Calculated properties

With HSE06@PBE, we obtain for monoclinic GaAlN2 (space group Cm, No. 8) (-2% biaxial strain in the (010) plane) a calculated band gap of 4.20 eV.